Simulation summary

| Compound | Symmetry | Functional | Remark | net magnetization [Bohr magnetons per atom] |
|---|---|---|---|---|
| V$_{3}$Ni$_{3}$Pt$_{4}$Be$_{2}$ | I$\bar{4}$m2 | r²SCAN | - | 0.0 |
| LaOs2Al2B | P4/mmm | r²SCAN | - | 0.0 |
| MnFeB | Fmmm | r²SCAN | - | 1.5 |
| cubic Laves phase SrRh$_{2}$ | - | GGA-PBEsol | - | 0.0 |
| CaCO3 | P21/m | r²SCAN | - | 0.0 |
| KAlS2 | Pna21 | HSEsol | - | 0.0 |
| Cs2ZrWN4 | I-4 | GGA-PBE | - | 0.0 |
| HgSe$_{6}$Br$_{2}$ | C2/m | r²SCAN+rVV10 | - | 0.0 |
| CrSbO$_{4}$ | I4$_{1}$md | r²SCAN+rVV10 | - | 0.0 |
| IrPdB | Fdd2 | GGA-PBE | - | 0.0 |
| Mg$_{2}$Rh | I4/mmm | GGA-PBE | - | 0.0 |
| Cs$_{2}$NiSb$_{2}$ | Ibam | r²SCAN | the magnetic order is undecided | 0.0 |
| Sm$_{2}$SiO$_{4}$Te | P4/nbm | GGA-PBE | 4f moments left out | 0.0 |
| CrB-type LaGa | - | r²SCAN | - | 0.0 |
| Ti$_{3}$Se$_{3}$SBr$_{4}$ | Pm | r²SCAN+rVV10 | - | 0.0 |
| LiNbN$_{2}$ | Pnma | r²SCAN | - | 0.0 |